First-principles data

compound  symmetry  system  theory  remark  result
monoclinic hafnium oxide  #14  W_Hf–Ca_Hf, charge -2, spin 1, about C1 symmetry, nucleus: Hf with 7 O at 2.06 to 2.25 Å, 3.41 Å from the atom with the most spin  DD-PBE0 on HSE06 geometries  -  Voronoi spin population of the atom 0.004 electrons
ZnTe (F-43m) with 6.25% of the Te atoms replaced by P (1.1×10²¹ cm⁻³)  -  periodic array of neutral dopants, at the undoped r2SCAN+rVV10 lattice, no spin-orbit coupling  r²SCAN  the same calculation in HSE06 missed its lab check  calculated E_g(charged) − E_g(neutral) for the undoped host with as many holes in jellium 0.020 eV; blue shift of the absorption edge of the undoped host at the same hole concentration in jellium 0.472 eV; optical effective mass of the undoped host with the same number of holes in a jellium background 0.547 mₑ; unscreened plasma energy of the undoped host at the same hole concentration with a jellium background 1.67 eV
reaction Ir(EtCp)(cod)* → Ir(EtCp)* + cod* on Ir(111) precovered with 5.6 CO per nm²  -  1.61 nm² cell, cod: 1,5-cyclooctadiene  harmonic transition-state theory on RPBE//rev-vdW-DF2  the barrier may be too high, as the path starts above the reactants' lowest state; DFT didn't follow the whole path; may be too fast, as any rise to the separated fragments isn't counted  log10 γ (reaction probability per gas-phase collision with the surface, no blocking by the layer, 300 °C) -43.3
otherwise H-terminated Ge(001)-(2×1)  -  reaction GeH2* → Ge* + H2(g) (elimination from an adsorbed fragment; the group's H leaves with one of its own H atoms) bridging neighbouring atoms of two dimers in one row (Ge and Ge), 2.56 nm² cell  r2SCAN+rVV10  -  ZPE contribution to the activation energy -0.12 eV; zero-point energy correction to the reaction energy to the separated products -0.12 eV
amorphous oxide with a metal composition of In:Ga:Zn = 2:1:3  -  In atom (bonded to 4 O; 3.95 Å from the defect) at an O vacancy (charge +2; the missing O was bonded to 3 In and 1 Ga; nearest metals In at 2.2 Å, In at 2.3 Å, In at 2.5 Å, Ga at 2.6 Å and Ga at 3.1 Å)  r²SCAN  such values missed their lab check, which had only other elements; a learned potential made the glass  quadrupole coupling constant C_Q of ¹¹⁵In 273 MHz; quadrupolar asymmetry 0.61
C_O-F complex near the a-HfO₂/a-In₂O₃ interface  -  6.4 Å into the amorphous In2O3 from interface 1  r²SCAN  one site in one model; includes a wider rearrangement of the stack; a lower state of another sort isn't counted; an unsure charge correction; its depth differs with its charge; not checked against measurements  F dissociation energy to interstitial F 5.8 Å into a-In₂O₃, E_F at the VBM of a-In₂O₃ 0.89 eV; binding energy (positive if bound) relative to interstitial F 5.8 Å into the amorphous In₂O₃, Fermi level at mid-gap of amorphous In₂O₃ 0.89 eV; binding energy (positive if bound) relative to interstitial F 5.8 Å into the amorphous In₂O₃, Fermi level at the CBM of amorphous In₂O₃ 0.89 eV
magnesium oxide  -  Hᵢ–N_O, charge +1, spin 1/2, about Cs symmetry, nucleus: O with 6 Mg at 2.07 to 2.16 Å, 2.93 Å from the atom with the most spin, mean of 2 alike  r2SCAN on HSE06 geometries  -  e²qQ/h for ¹⁷O -1.30 MHz; Voronoi spin population of the atom 0.071 electrons
aqueous reaction of H₃PO₄ with SiF₃–N(SiH₃)₂ (a molecular model of silicon nitride) to cleave the Si–N linkage  -  6 further explicit waters, etchant at 1 mol/L, associative path  r2SCAN-D4/SMD//B3LYP-D4  this method missed its lab check; the change with temperature is unreliable; ωB97M-V's Si-N barriers are far below those from measured etch rates  base-10 logarithm of the per-bond Eyring rate in s⁻¹ at 80 °C and an etchant concentration of 1 mol L⁻¹ 6.3; base-10 logarithm of the per-bond Eyring rate in s⁻¹ at 160 °C and an etchant concentration of 1 mol L⁻¹ 5.7